Computed values

formula	system	functional	remark	result
regular In-O bond near the a-HfO2/a-InGaZn4O7 interface	0.7 Å into the amorphous InGaZn4O7 from interface 2, total charge 0, reaction: In-O + H2 → In-H + H-O	HISS	one path at one site in one model; not checked against measurements	forward activation energy 1.57 eV; back-reaction barrier, Eb,rev 1.59 eV; reaction energy -0.02 eV
V_O defect in the interface region of a-SiO2 on a-InGaZnO4, interface model 2	1.3 Å into the amorphous InGaZnO4 from interface 2, total charge +1, reaction: H in the O vacancy → the vacancy + H on a nearby anion	r²SCAN	one path at one site in one model; not checked against measurements	forward activation energy 1.11 eV
a regular O atom near the interface of amorphous Al2O3 on bixbyite In2O3(001)	1.9 Å into the amorphous Al2O3 from interface 2, total charge +1, reaction: O-H → H on another O, sought towards the channel's middle	HSE	one path at one site in one model; not checked against measurements	forward activation energy 0.33 eV; back-reaction barrier, Eb,rev 0.80 eV; reaction energy -0.47 eV
Si2N• center near the Si3N4/Si(001) interface	0.5 Å into the amorphous Si3N4 from interface 2, total charge 0, reaction: N• + H2 → N-H + H	LC-ωPBE	one path at one site in one model; the released atom ends up bonded, not free; a carrier stays in the bands, so the reacting atoms have another charge; not checked against measurements	forward activation energy 0.35 eV; back-reaction barrier, Eb,rev 1.89 eV; reaction energy -1.54 eV
threefold-coordinated Si atom with one dangling bond and three N neighbours, near the interface between Si3N4 and the polar faces of GaN	5.1 Å into the amorphous Si3N4 from interface 2, the N face, (000-1), of GaN against Si3N4, total charge 0, reaction: Si• + HF → Si-F + H	HSE	one path at one site in one model; the start was held apart, and is no minimum; a higher saddle may be missing; more than one step, with one saddle converged; the path dips below its start; not checked against measurements	forward activation energy 0.38 eV
a Si dangling bond (backed by three Si) near the interface of SiO2 on Si0.75Ge0.25(001) strained to Si	0.8 Å into the Si0.75Ge0.25 from interface 2, total charge 0, reaction: Si-H + H2O → Si-OH + H2	RPBE	one path at one site in one model; not checked against measurements	forward activation energy 1.12 eV; back-reaction barrier, Eb,rev 1.35 eV; reaction energy -0.23 eV
regular Hf-O bond near the interface of monoclinic HfO2(001) on amorphous SiO2	0.3 Å into the monoclinic HfO2 from interface 1, total charge 0, reaction: Hf-O + NH3 → Hf-NH2 + H-O	r²SCAN	one path at one site in one model; not checked against measurements	forward activation energy 2.22 eV; back-reaction barrier, Eb,rev 0.75 eV; reaction energy 1.47 eV
regular Ga-O bond near the a-HfO2/a-InGa3Zn2O8 interface	1.6 Å into the amorphous InGa3Zn2O8 from interface 2, total charge 0, reaction: Ga-O + H2O → Ga-OH + H-O	HISS	one path at one site in one model; not checked against measurements	forward activation energy 2.09 eV; back-reaction barrier, Eb,rev 1.84 eV; reaction energy 0.25 eV
threefold-coordinated Ga atom with one dangling bond and three N neighbours, near the interface between SiO2 and the polar faces of GaN	0.7 Å into the GaN from interface 1, the Ga face, (0001), of GaN against SiO2, total charge +1, reaction: Ga-H + H on an anion → bare Ga + H2	r²SCAN	one path at one site in one model; not checked against measurements	forward activation energy 0.33 eV; back-reaction barrier, Eb,rev 0.13 eV; reaction energy 0.20 eV
a regular Hf-O bond near the interface of amorphous HfO2 on monolayer WS2	2.2 Å into the amorphous HfO2 from interface 1, total charge 0, reaction: Hf-O + H2 → Hf-H + H-O	RPBE	one path at one site in one model; not checked against measurements	forward activation energy 0.52 eV; back-reaction barrier, Eb,rev 0.09 eV; reaction energy 0.43 eV
a Si dangling bond (backed by two Si and one O) near the interface of SiO2 on Si(001)	1.2 Å into the Si from interface 1, total charge 0, reaction: Si• + H2O → Si-OH + H	RPBE	one path at one site in one model; the released atom ends up bonded, not free; an end point may not be fully relaxed; more than one step, with one saddle converged; the path dips below its start; not checked against measurements	forward activation energy 0.49 eV
oxygen vacancy near the a-HfO2/a-InGaZnO4 interface	0.8 Å into the amorphous InGaZnO4 from interface 1, total charge +1, reaction: H in the O vacancy → the vacancy + H on a nearby anion	HSE	one path at one site in one model; may include a change elsewhere in the stack; not checked against measurements	forward activation energy 0.89 eV; back-reaction barrier, Eb,rev 1.09 eV; reaction energy -0.20 eV